DFT results

Task: estimate the r2SCAN+rVV10 shifted to the HSE06 gap result for monoclinic N2H10P2O8 in P21/c.
Answer: direct-transition absorption onset at α = 1 × 10⁴ cm⁻¹ 8.37 eV, computed onset energy in excess of the band gap Eg 0.53 eV, direct-transition absorption onset at α = 10 × 10⁴ cm⁻¹ 9.23 eV, direct optical absorption coefficient α at λ = 589 nm 0.00 per μm and ideal solar conversion efficiency of a 0.5 micron thick PV cell without phonon-assisted absorption 0.0 %

Q: What does r2SCAN shifted to the HSE06 gap give for orthorhombic KP4N7 in Pmn21?
A: The direct-transition absorption onset at α = 1 × 10⁴ cm⁻¹ is 5.66 eV, the computed onset energy in excess of the band gap Eg is 0.01 eV, the direct-transition absorption onset at α = 10 × 10⁴ cm⁻¹ is 6.25 eV, the direct optical absorption coefficient α at λ = 589 nm is 0.00 per μm and the ideal solar conversion efficiency of a 0.5 micron thick PV cell without phonon-assisted absorption is 0.0 %.

Task: estimate the r2SCAN shifted to the HSE06 gap result for triclinic Ba2C4O4N4 in P-1.
Answer: direct-transition absorption onset at α = 1 × 10⁴ cm⁻¹ 5.86 eV, computed onset energy in excess of the band gap Eg 0.12 eV, direct-transition absorption onset at α = 10 × 10⁴ cm⁻¹ 6.05 eV, direct optical absorption coefficient α at λ = 589 nm 0.00 per μm and ideal solar conversion efficiency of a 0.5 micron thick PV cell without phonon-assisted absorption 0.0 %

Task: estimate the r2SCAN shifted to the HSE06 gap result for Ba5Bi2O10 in Cc.
Answer: direct-transition absorption onset at α = 1 × 10⁴ cm⁻¹ 2.92 eV, computed onset energy in excess of the band gap Eg 0.13 eV, direct-transition absorption onset at α = 10 × 10⁴ cm⁻¹ 3.41 eV, direct optical absorption coefficient α at λ = 589 nm 0.00 per μm and ideal solar conversion efficiency of a 0.5 micron thick PV cell without phonon-assisted absorption 5.4 %

Q: What does r2SCAN+U shifted to the HSE06 gap give for monoclinic MnAl2Sb2P6O24 in P21/c?
A: The direct-transition absorption onset at α = 1 × 10⁴ cm⁻¹ is 4.75 eV, the computed onset energy in excess of the band gap Eg is 0.55 eV, the direct-transition absorption onset at α = 10 × 10⁴ cm⁻¹ is 6.92 eV, the direct optical absorption coefficient α at λ = 589 nm is 0.00 per μm and the ideal solar conversion efficiency of a 0.5 micron thick PV cell without phonon-assisted absorption is 0.0 %.

Task: estimate the r2SCAN shifted to the HSE06 gap result for tetragonal NpBa2TlF8 in I-4m2.
Answer: direct-transition absorption onset at α = 1 × 10⁴ cm⁻¹ 3.64 eV, computed onset energy in excess of the band gap Eg 0.32 eV, direct-transition absorption onset at α = 10 × 10⁴ cm⁻¹ 6.82 eV, direct optical absorption coefficient α at λ = 589 nm 0.00 per μm and ideal solar conversion efficiency of a 0.5 micron thick PV cell without phonon-assisted absorption 0.9 %

Q: What does r2SCAN shifted to the HSE06 gap give for tetragonal MoGd2O6 in I-42m?
A: The direct-transition absorption onset at α = 1 × 10⁴ cm⁻¹ is 5.23 eV, the computed onset energy in excess of the band gap Eg is 0.29 eV, the direct-transition absorption onset at α = 10 × 10⁴ cm⁻¹ is 5.31 eV, the direct optical absorption coefficient α at λ = 589 nm is 0.00 per μm and the ideal solar conversion efficiency of a 0.5 micron thick PV cell without phonon-assisted absorption is 0.0 %.

Task: estimate the r2SCAN+rVV10 shifted to the HSE06 gap result for orthorhombic NHS7 in Pnma.
Answer: direct-transition absorption onset at α = 1 × 10⁴ cm⁻¹ 3.97 eV, computed onset energy in excess of the band gap Eg 0.35 eV, direct-transition absorption onset at α = 10 × 10⁴ cm⁻¹ 4.20 eV, direct optical absorption coefficient α at λ = 589 nm 0.00 per μm and ideal solar conversion efficiency of a 0.5 micron thick PV cell without phonon-assisted absorption 0.2 %

Q: What does r2SCAN+rVV10 shifted to the HSE06 gap give for triclinic C11H18N6 in P-1?
A: The direct-transition absorption onset at α = 1 × 10⁴ cm⁻¹ is 5.92 eV, the computed onset energy in excess of the band gap Eg is 0.06 eV, the direct-transition absorption onset at α = 10 × 10⁴ cm⁻¹ is 6.10 eV, the direct optical absorption coefficient α at λ = 589 nm is 0.00 per μm and the ideal solar conversion efficiency of a 0.5 micron thick PV cell without phonon-assisted absorption is 0.0 %.

Q: What does r2SCAN+U shifted to the HSE06 gap give for tetragonal copper ferrite (CuFe2O4) in P4122?
A: The direct-transition absorption onset at α = 1 × 10⁴ cm⁻¹ is 3.46 eV, the computed onset energy in excess of the band gap Eg is 0.51 eV, the direct-transition absorption onset at α = 10 × 10⁴ cm⁻¹ is 4.50 eV, the direct optical absorption coefficient α at λ = 589 nm is 0.00 per μm and the ideal solar conversion efficiency of a 0.5 micron thick PV cell without phonon-assisted absorption is 1.3 %.

Q: What does r2SCAN shifted to the HSE06 gap give for monoclinic lead tellurate (PbTeO4) in C2/c?
A: The direct-transition absorption onset at α = 1 × 10⁴ cm⁻¹ is 3.29 eV, the computed onset energy in excess of the band gap Eg is 0.12 eV, the direct-transition absorption onset at α = 10 × 10⁴ cm⁻¹ is 3.95 eV, the direct optical absorption coefficient α at λ = 589 nm is 0.00 per μm and the ideal solar conversion efficiency of a 0.5 micron thick PV cell without phonon-assisted absorption is 2.1 %.

Q: What does r2SCAN shifted to the HSE06 gap give for Rb2CdSnO4 in I-4?
A: The direct-transition absorption onset at α = 1 × 10⁴ cm⁻¹ is 3.22 eV, the computed onset energy in excess of the band gap Eg is 0.04 eV, the direct-transition absorption onset at α = 10 × 10⁴ cm⁻¹ is 3.97 eV, the direct optical absorption coefficient α at λ = 589 nm is 0.00 per μm and the ideal solar conversion efficiency of a 0.5 micron thick PV cell without phonon-assisted absorption is 2.6 %.

Task: estimate the r2SCAN+rVV10 shifted to the HSE06 gap result for NbOF3 in Aem2.
Answer: direct-transition absorption onset at α = 1 × 10⁴ cm⁻¹ 4.40 eV, computed onset energy in excess of the band gap Eg 0.03 eV, direct-transition absorption onset at α = 10 × 10⁴ cm⁻¹ 4.43 eV, direct optical absorption coefficient α at λ = 589 nm 0.00 per μm and ideal solar conversion efficiency of a 0.5 micron thick PV cell without phonon-assisted absorption 0.0 %

Q: What does r2SCAN+U shifted to the HSE06 gap give for trigonal VBaKF6 in P3m1?
A: The direct-transition absorption onset at α = 1 × 10⁴ cm⁻¹ is 7.13 eV, the computed onset energy in excess of the band gap Eg is 3.48 eV, the direct-transition absorption onset at α = 10 × 10⁴ cm⁻¹ is 7.21 eV, the direct optical absorption coefficient α at λ = 589 nm is 0.00 per μm and the ideal solar conversion efficiency of a 0.5 micron thick PV cell without phonon-assisted absorption is 0.2 %.

Task: estimate the r2SCAN shifted to the HSE06 gap result for RbNbO(SO4)2 in Pnma.
Answer: direct-transition absorption onset at α = 1 × 10⁴ cm⁻¹ 4.77 eV, computed onset energy in excess of the band gap Eg 0.14 eV, direct-transition absorption onset at α = 10 × 10⁴ cm⁻¹ 5.18 eV, direct optical absorption coefficient α at λ = 589 nm 0.00 per μm and ideal solar conversion efficiency of a 0.5 micron thick PV cell without phonon-assisted absorption 0.0 %

Task: estimate the r2SCAN+rVV10 shifted to the HSE06 gap result for triclinic C23H22BrN3O3 in P1.
Answer: direct-transition absorption onset at α = 1 × 10⁴ cm⁻¹ 4.44 eV, computed onset energy in excess of the band gap Eg 0.06 eV, direct-transition absorption onset at α = 10 × 10⁴ cm⁻¹ 5.40 eV, direct optical absorption coefficient α at λ = 589 nm 0.00 per μm and ideal solar conversion efficiency of a 0.5 micron thick PV cell without phonon-assisted absorption 0.0 %

Task: estimate the r2SCAN+U shifted to the HSE06 gap result for orthorhombic MnSrKO4 in P212121.
Answer: direct-transition absorption onset at α = 1 × 10⁴ cm⁻¹ 3.50 eV, computed onset energy in excess of the band gap Eg 0.08 eV, direct-transition absorption onset at α = 10 × 10⁴ cm⁻¹ 3.74 eV, direct optical absorption coefficient α at λ = 589 nm 0.00 per μm and ideal solar conversion efficiency of a 0.5 micron thick PV cell without phonon-assisted absorption 1.2 %

Q: What does r2SCAN+rVV10 shifted to the HSE06 gap give for monoclinic SrRbPS4 in P21/m?
A: The direct-transition absorption onset at α = 1 × 10⁴ cm⁻¹ is 4.15 eV, the computed onset energy in excess of the band gap Eg is 0.47 eV, the direct-transition absorption onset at α = 10 × 10⁴ cm⁻¹ is 4.70 eV, the direct optical absorption coefficient α at λ = 589 nm is 0.00 per μm and the ideal solar conversion efficiency of a 0.5 micron thick PV cell without phonon-assisted absorption is 0.0 %.

Task: estimate the r2SCAN shifted to the HSE06 gap result for trigonal RuMgK2H6 in P-3m1.
Answer: direct-transition absorption onset at α = 1 × 10⁴ cm⁻¹ 3.83 eV, computed onset energy in excess of the band gap Eg 0.25 eV, direct-transition absorption onset at α = 10 × 10⁴ cm⁻¹ 5.83 eV, direct optical absorption coefficient α at λ = 589 nm 0.00 per μm and ideal solar conversion efficiency of a 0.5 micron thick PV cell without phonon-assisted absorption 0.2 %

Task: estimate the r2SCAN+rVV10 shifted to the HSE06 gap result for trigonal CdBrCl in P3m1.
Answer: direct-transition absorption onset at α = 1 × 10⁴ cm⁻¹ 4.35 eV, computed onset energy in excess of the band gap Eg 0.15 eV, direct-transition absorption onset at α = 10 × 10⁴ cm⁻¹ 5.38 eV, direct optical absorption coefficient α at λ = 589 nm 0.00 per μm and ideal solar conversion efficiency of a 0.5 micron thick PV cell without phonon-assisted absorption 0.0 %

Task: estimate the r2SCAN+U shifted to the HSE06 gap result for monoclinic ScMnF7 in P21.
Answer: direct-transition absorption onset at α = 1 × 10⁴ cm⁻¹ 5.00 eV, computed onset energy in excess of the band gap Eg 0.28 eV, direct-transition absorption onset at α = 10 × 10⁴ cm⁻¹ 5.69 eV, direct optical absorption coefficient α at λ = 589 nm 0.00 per μm and ideal solar conversion efficiency of a 0.5 micron thick PV cell without phonon-assisted absorption 0.0 %

Q: What does r2SCAN shifted to the HSE06 gap give for tetragonal ReKF8 in P4/nmm?
A: The direct-transition absorption onset at α = 1 × 10⁴ cm⁻¹ is 4.05 eV, the computed onset energy in excess of the band gap Eg is 0.42 eV, the direct-transition absorption onset at α = 10 × 10⁴ cm⁻¹ is 4.69 eV, the direct optical absorption coefficient α at λ = 589 nm is 0.00 per μm and the ideal solar conversion efficiency of a 0.5 micron thick PV cell without phonon-assisted absorption is 0.1 %.

Q: What does r2SCAN+U shifted to the HSE06 gap give for monoclinic CrCuRbF6 in C2?
A: The direct-transition absorption onset at α = 1 × 10⁴ cm⁻¹ is 4.86 eV, the computed onset energy in excess of the band gap Eg is 0.68 eV, the direct-transition absorption onset at α = 10 × 10⁴ cm⁻¹ is 5.54 eV, the direct optical absorption coefficient α at λ = 589 nm is 0.00 per μm and the ideal solar conversion efficiency of a 0.5 micron thick PV cell without phonon-assisted absorption is 0.0 %.

Q: What does r2SCAN+U shifted to the HSE06 gap give for tetragonal Ni2K2RbF7 in I4/mmm?
A: The direct-transition absorption onset at α = 1 × 10⁴ cm⁻¹ is 6.52 eV, the computed onset energy in excess of the band gap Eg is 0.25 eV, the direct-transition absorption onset at α = 10 × 10⁴ cm⁻¹ is 6.63 eV, the direct optical absorption coefficient α at λ = 589 nm is 0.00 per μm and the ideal solar conversion efficiency of a 0.5 micron thick PV cell without phonon-assisted absorption is 0.0 %.

Q: What does r2SCAN+rVV10 shifted to the HSE06 gap give for orthorhombic C10H10Cl5FeN2 in Ama2?
A: The direct-transition absorption onset at α = 1 × 10⁴ cm⁻¹ is 2.99 eV, the computed onset energy in excess of the band gap Eg is 0.04 eV, the direct-transition absorption onset at α = 10 × 10⁴ cm⁻¹ is 3.64 eV, the direct optical absorption coefficient α at λ = 589 nm is 0.00 per μm and the ideal solar conversion efficiency of a 0.5 micron thick PV cell without phonon-assisted absorption is 3.6 %.

Task: estimate the r2SCAN shifted to the HSE06 gap result for monoclinic WLa2O6 in P2/c.
Answer: direct-transition absorption onset at α = 1 × 10⁴ cm⁻¹ 4.81 eV, computed onset energy in excess of the band gap Eg 0.09 eV, direct-transition absorption onset at α = 10 × 10⁴ cm⁻¹ 5.01 eV, direct optical absorption coefficient α at λ = 589 nm 0.00 per μm and ideal solar conversion efficiency of a 0.5 micron thick PV cell without phonon-assisted absorption 0.0 %

Task: estimate the r2SCAN+U shifted to the HSE06 gap result for trigonal Ni3Sr4O9 in P321.
Answer: direct-transition absorption onset at α = 1 × 10⁴ cm⁻¹ 2.89 eV, computed onset energy in excess of the band gap Eg 0.12 eV, direct-transition absorption onset at α = 10 × 10⁴ cm⁻¹ 3.16 eV, direct optical absorption coefficient α at λ = 589 nm 0.00 per μm and ideal solar conversion efficiency of a 0.5 micron thick PV cell without phonon-assisted absorption 5.7 %

Task: estimate the r2SCAN shifted to the HSE06 gap result for monoclinic ThTeO5 in C2/c.
Answer: direct-transition absorption onset at α = 1 × 10⁴ cm⁻¹ 4.82 eV, computed onset energy in excess of the band gap Eg 0.96 eV, direct-transition absorption onset at α = 10 × 10⁴ cm⁻¹ 5.30 eV, direct optical absorption coefficient α at λ = 589 nm 0.00 per μm and ideal solar conversion efficiency of a 0.5 micron thick PV cell without phonon-assisted absorption 0.0 %

Task: estimate the r2SCAN shifted to the HSE06 gap result for orthorhombic alumina (Al2O3) in Pbca.
Answer: direct-transition absorption onset at α = 1 × 10⁴ cm⁻¹ 7.71 eV, computed onset energy in excess of the band gap Eg 0.04 eV, direct-transition absorption onset at α = 10 × 10⁴ cm⁻¹ 8.42 eV, direct optical absorption coefficient α at λ = 589 nm 0.00 per μm and ideal solar conversion efficiency of a 0.5 micron thick PV cell without phonon-assisted absorption 0.0 %

Task: estimate the r2SCAN shifted to the HSE06 gap result for monoclinic V2NdK3O8 in P21/m (remark: 4f levels left out).
Answer: direct-transition absorption onset at α = 1 × 10⁴ cm⁻¹ 5.27 eV, computed onset energy in excess of the band gap Eg 0.03 eV, direct-transition absorption onset at α = 10 × 10⁴ cm⁻¹ 5.47 eV, direct optical absorption coefficient α at λ = 589 nm 0.00 per μm and ideal solar conversion efficiency of a 0.5 micron thick PV cell without phonon-assisted absorption 0.0 %

Task: estimate the r2SCAN+U shifted to the HSE06 gap result for monoclinic CrBa2O4 in P21/c.
Answer: direct-transition absorption onset at α = 1 × 10⁴ cm⁻¹ 3.53 eV, computed onset energy in excess of the band gap Eg 0.22 eV, direct-transition absorption onset at α = 10 × 10⁴ cm⁻¹ 3.74 eV, direct optical absorption coefficient α at λ = 589 nm 0.00 per μm and ideal solar conversion efficiency of a 0.5 micron thick PV cell without phonon-assisted absorption 1.3 %

Task: estimate the r2SCAN+U shifted to the HSE06 gap result for trigonal ScCoAgCl6 in P-31c.
Answer: direct-transition absorption onset at α = 1 × 10⁴ cm⁻¹ 3.85 eV, computed onset energy in excess of the band gap Eg 0.04 eV, direct-transition absorption onset at α = 10 × 10⁴ cm⁻¹ 4.65 eV, direct optical absorption coefficient α at λ = 589 nm 0.00 per μm and ideal solar conversion efficiency of a 0.5 micron thick PV cell without phonon-assisted absorption 0.1 %